First-principles data

Compound & Symmetry & Case & Method & Remark & Result \\
\hline
a shorted capacitor of polar (Pca21) Hf0.5Zr0.5O2 (001) between Au(111) electrodes & - & 8 cation planes thick, ordered alloy, fcc Au strained to fit the film, abrupt single-domain model, polarization counted from cubic fluorite, polarized from bottom to top, with one O moved from the film's outermost layer into the electrode at the bottom interface, one per 79 Å², neutral cell, planes counted from the interface that the polarization points away from & r2SCAN+rVV10 & not checked against measurements; an electrode reconstructed & DOS(E$_{F}$) of cation plane 1 0.012 per eV per cation; DOS(E$_{F}$) of cation plane 2 0.00084 per eV per cation; DOS(E$_{F}$) of cation plane 3 8e-05 per eV per cation; DOS(E$_{F}$) of cation plane 4 8.4e-06 per eV per cation; DOS(E$_{F}$) of cation plane 5 3.7e-05 per eV per cation; DOS(E$_{F}$) of cation plane 6 0.00038 per eV per cation \\
single O atom inserted into amorphous W$_{50}$Si$_{20}$N$_{30}$ & - & mean over cells, without zero-point energy & r²SCAN & not checked against measurements; an unconverged hop may be higher; for H in metallic glasses such barriers are mostly above the measured ones; a learned potential made the glass & energy barrier to permeation per permeating atom measured from gas-phase O$_{2}$ (S = 1) -0.67 eV; activation energy for diffusion Q$_{d}$ 2.59 eV \\
splitting of CHCCH* into co-products CHC* and CH* on the (100) face of iridium & - & - & r2SCAN+rVV10//rev-vdW-DF2 & the same calculation in rev-vdW-DF2 missed its lab check & E$_{TS}$ − E$_{IS}$, with the adsorbed reactant as initial state 1.00 eV \\
Al(111) (clean surface) & - & O atom (in H2O; bonded to 2 H, and to Al of the surface) of reacted H2O2 (split into H2O (on Al) and O (on Al)), coverage 0.91 per nm² & RPBE ΔSCF on r2SCAN+rVV10 geometries & not checked against measurements; other products may be lower & vacuum-referenced O 1s binding-energy shift ΔE$_{b}$ (adsorbate-free work function φ added) from O attached to H and O in gaseous H$_{2}$O$_{2}$ -2.36 eV \\
silicon (Si) & P6$_{3}$/mmc & hexagonal-diamond structure, in shear on (0001) along [2-1-10], other stresses relaxed & r²SCAN & - & τ$_{true}$(γ = 1.4%) 0.76 GPa; τ$_{true}$(γ = 3.5%) 1.89 GPa; τ$_{true}$(γ = 7%) 3.76 GPa; τ$_{true}$(γ = 10.5%) 5.57 GPa; τ$_{true}$(γ = 14%) 7.26 GPa; τ$_{true}$(γ = 17.5%) 8.71 GPa \\
unmodified copper (110) & - & ordered monolayer of the amine C6H7N (R-NH2 → RNH2*, R = phenyl), 4.46 molecules per nm², 2 per cell & BEEF-vdW on rev-vdW-DF2 geometries & not checked against measurements; a thicker slab binds a little more weakly & average reaction energy per adsorbate (uncoated surface and gas as reference, negative = favourable) -0.54 eV \\
reaction Pt(CH3)2(CO)2* → Pt(CH3)2(CO)* + CO* on Si-terminated PtSi(011) (axes b < a < c) precovered with 5.7 I per nm² & - & 1.58 nm² cell & r2SCAN+rVV10//rev-vdW-DF2 & the same calculation in rev-vdW-DF2 missed its lab check on clean surfaces' barriers; the barrier may be too high, as the path starts above the reactants' lowest state; no saddle was found on the path & highest energy on the proposed pathway, relative to the vapor-phase reactant 0.46 eV \\
P_Sc at the Al$_{3}$Sc(111)//Ti(0001) CSL interface & - & one solute atom per 0.87 nm², matched at 1:4 surface cells, rotated by 0°, Ti strained by -1.6% and -1.6% & GGA-PBEsol & the same calculation in r2SCAN missed its lab check; an idealized interface, with no sites tried inside the Ti; the conductor would break within itself first & Rice-Wang embrittlement energy per solute atom, signed negative for embrittlers and positive for cohesion enhancers, solute ending up on the Al$_{3}$Sc fracture surface 1.10 eV \\
rutile tin dioxide & P4$_{2}$/mnm & N$_{\mathrm{O}}$–Zn$_{\mathrm{Sn}}$ complex, charge -2, spin 1/2, about C2v symmetry, nucleus: Sn with 5 O at 2.07 to 2.10 Å and 1 N at 2.08 Å, 2.08 Å from the atom with the most spin, mean of 2 alike & HSE & the isotropic part lacks core polarization & smallest-magnitude principal value of the ¹¹⁹Sn hyperfine tensor 508 MHz; A(¹¹⁹Sn) principal value (middle in magnitude) 516 MHz; largest-magnitude principal value of the ¹¹⁹Sn hyperfine tensor 544 MHz \\
clean GaP(001) (2×4) surface reconstructed with mixed dimers & - & reaction Si2H6(g) → SiH3* + SiH3* (dissociative adsorption; SiH3 goes to the Ga atom and SiH3 to the P atom) at the two atoms of one dimer (bare Ga and bare P), 2.36 nm² cell & r2SCAN+rVV10 & - & change in zero-point energy from the adsorbed initial state to the transition state -0.05 eV; ΔE$_{ZPE}$ of the TS, referenced to infinitely separated reactants -0.03 eV; ΔZPE of adsorption prior to reaction 0.02 eV \\
α-Al2O3 & R-3c & Ga on Al's site next to interstitial Cu, charge +1, atom: O with 3 Al at 1.85 to 1.98 Å and 1 Ga at 1.87 Å, 1.9 Å from the defect & r2SCAN ΔSCF & such values missed their lab check & O 1s core-electron binding energy shift (ΔCEBE) relative to the pristine lattice 0.48 eV; initial-state contribution to the O 1s core-level shift relative to the perfect crystal 0.67 eV; final-state relaxation contribution to the O 1s BE shift from the perfect-lattice value -0.19 eV \\
reaction SiI$_{2}$N(C(CH$_{3}$)(NCH(CH$_{3}$)$_{2}$))(CH(CH$_{3}$)$_{2}$)* → iPr-amd* + SiI$_{2}$* on Ni/Si-terminated NiSi(010) (axes b < a < c) & - & iPr-amd: N,N'-diisopropylacetamidinate & r2SCAN+rVV10//rev-vdW-DF2 & not checked against measurements & reaction energy at infinite separation of the adsorbed species -1.34 eV \\
disilicon dinitride oxide (Si$_{2}$N$_{2}$O) & - & N recoil, sinoite structure, axes c < b < a, bonded to 3 Si, 200-atom cell at 0 K, kicked along [-0.82 0.89 1], 38° from pointing at a bonded neighbour, on a line that passes 1.0 Å from the O atom 2.5 Å ahead, one trajectory after a recoil of 20.6 eV & RPBE on r2SCAN geometries & not checked against measurements & stored energy of the relaxed damage 9.63 eV \\
CuAl2 & I4/mcm & randomly placed Ge atoms on Al sites, 11.9 per 100 lattice sites, or 18% of the Al sites & GGA-PBEsol & - & minimum Ge–Ge nearest-neighbor distance 2.60 Å; minimum Ge–Cu nearest-neighbor distance 2.52 Å; minimum Ge–Al nearest-neighbor distance 2.58 Å; minimum Cu–Cu nearest-neighbor distance 2.41 Å; minimum Cu–Al nearest-neighbor distance 2.51 Å; minimum Al–Al nearest-neighbor distance 2.65 Å \\
bixbyite-In$_{2}$O$_{3}$(001)/a-Al$_{2}$O$_{3}$ heterostructure & - & Al atom (bonded to 4 O at 1.73 to 1.85 Å; 1.9 Å from the defect's centre; 0.9 Å into the amorphous Al2O3 from the interface) at an O vacancy (charge +2; 0.1 Å into the amorphous Al2O3 from the interface) in a stack & r2SCAN ΔSCF on HSE06 geometries & atoms' shifts narrowly missed their lab check; one small model of the interface; includes a wider rearrangement of the stack; the frozen core made Al's shifts 12% off in test molecules & Al 2p chemical shift relative to the same atom in the absence of the defect 0.83 eV \\
intermediate of the gas-phase ligand exchange Ni(EtCp)2 + AlCl3 → Ni(EtCp)Cl + Al(EtCp)Cl2 & - & triplet, with both the old and the new bonds & ωB97M-V//ωB97X-D3(BJ) & not checked against measurements & enthalpy relative to the separated reactants at 298 K -67.2 kJ/mol \\